{"compound": "NiPd intermetallic", "space_group": "Pm-3m", "method": "EAM (force field)", "remark": "doubtful: the cell is unstable against strain in DFT", "elastic constant C11 [GPa]": 129.5, "elastic constant C12 [GPa]": 147.5, "elastic constant C44 [GPa]": 84.88}
{"compound": "Ta3GeS4O", "space_group": "P-6m2", "method": "PET-OMat-S (machine-learned potential)", "elastic constant C11 [GPa]": 79.01, "elastic constant C12 [GPa]": 91.72, "elastic constant C13 [GPa]": 44.95, "elastic constant C33 [GPa]": 208.1, "elastic constant C44 [GPa]": 42.04}
{"compound": "tantalum ruthenium germanide TaRuGe", "space_group": "P4/nmm", "method": "MACE-MPA-0 (machine-learned potential)", "elastic constant C11 [GPa]": 132.2, "elastic constant C12 [GPa]": 198.8, "elastic constant C13 [GPa]": 141.7, "elastic constant C33 [GPa]": 393.2, "elastic constant C44 [GPa]": 13.04}
{"compound": "Li2Cu", "space_group": "R3m", "method": "PET-OMAD-S (machine-learned potential)", "elastic constant C11 [GPa]": 59.27, "elastic constant C12 [GPa]": 43.23, "elastic constant C13 [GPa]": 11.94, "elastic constant C33 [GPa]": 78.77, "elastic constant C44 [GPa]": -1.35}
{"compound": "tungsten aluminum nitride WAl3N4", "space_group": "P-6m2", "method": "MACE-MPA-0 (machine-learned potential)", "elastic constant C11 [GPa]": 515.6, "elastic constant C12 [GPa]": 165.6, "elastic constant C13 [GPa]": 84.35, "elastic constant C33 [GPa]": 606.1, "elastic constant C44 [GPa]": -1241}
{"compound": "AgCu4NiSn2 intermetallic", "space_group": "R3m", "method": "PET-OMat-S (machine-learned potential)", "elastic constant C11 [GPa]": 153.9, "elastic constant C12 [GPa]": 102.8, "elastic constant C13 [GPa]": 78.43, "elastic constant C33 [GPa]": 161.8, "elastic constant C44 [GPa]": 10.02}
{"compound": "sodium tetrachloroindate", "space_group": "P3m1", "method": "PBE+D3(BJ)", "remark": "doubtful: the cell is unstable against strain in DFT", "elastic constant C11 [GPa]": 7.82, "elastic constant C12 [GPa]": 55.99, "elastic constant C13 [GPa]": 11.50, "elastic constant C33 [GPa]": 25.29, "elastic constant C44 [GPa]": 9.81}
{"compound": "SnCdSTe", "space_group": "R3m", "method": "PET-OMat-S (machine-learned potential)", "elastic constant C11 [GPa]": 61.67, "elastic constant C12 [GPa]": 33.18, "elastic constant C13 [GPa]": 17.76, "elastic constant C33 [GPa]": 29.37, "elastic constant C44 [GPa]": 0.42}
{"compound": "titanium(IV) oxide", "space_group": "P42/nmc", "method": "DFT (r2SCAN)", "remark": "doubtful: the cell is unstable against strain in DFT", "elastic constant C11 [GPa]": 275.8, "elastic constant C12 [GPa]": 363.8, "elastic constant C13 [GPa]": 66.06, "elastic constant C33 [GPa]": 171.9, "elastic constant C44 [GPa]": -144.1}
{"compound": "body-centered cubic metallic silver", "method": "EAM (force field)", "elastic constant C11 [GPa]": 94.32, "elastic constant C12 [GPa]": 102.1, "elastic constant C44 [GPa]": 55.37}
{"compound": "HgAl5 intermetallic", "space_group": "P-6m2", "method": "PET-OMAD-S (machine-learned potential)", "elastic constant C11 [GPa]": 79.22, "elastic constant C12 [GPa]": 89.84, "elastic constant C13 [GPa]": 59.44, "elastic constant C33 [GPa]": 95.34, "elastic constant C44 [GPa]": 5.50}
{"compound": "CoPd3Si4", "space_group": "P4mm", "method": "SevenNet-l3i5 (machine-learned potential)", "elastic constant C11 [GPa]": 133.0, "elastic constant C12 [GPa]": 149.4, "elastic constant C13 [GPa]": 131.0, "elastic constant C33 [GPa]": 240.8, "elastic constant C44 [GPa]": 43.93}
{"compound": "LaAl2BO6", "space_group": "R32", "method": "MACE-MPA-0 (machine-learned potential)", "elastic constant C11 [GPa]": 190.7, "elastic constant C12 [GPa]": 237.9, "elastic constant C13 [GPa]": 36.07, "elastic constant C33 [GPa]": 264.9, "elastic constant C44 [GPa]": -22.47}
{"compound": "sodium lanthanum hafnium oxide NaLaHf2O6", "space_group": "P4/mmm", "system": "at 12 GPa", "method": "DFT-PBE", "remark": "doubtful", "elastic constant C11 [GPa]": 401.7, "elastic constant C33 [GPa]": 431.5}
{"compound": "PtFeNiAl intermetallic", "space_group": "F-43m", "method": "PET-OMat-S (machine-learned potential)", "elastic constant C11 [GPa]": 121.4, "elastic constant C12 [GPa]": 186.6, "elastic constant C44 [GPa]": 77.38}
{"compound": "Sb2FeGaO6", "space_group": "R3", "method": "PET-OMat-S (machine-learned potential)", "elastic constant C11 [GPa]": 163.4, "elastic constant C12 [GPa]": 77.37, "elastic constant C13 [GPa]": 0.78, "elastic constant C33 [GPa]": 101.1, "elastic constant C44 [GPa]": 6.60}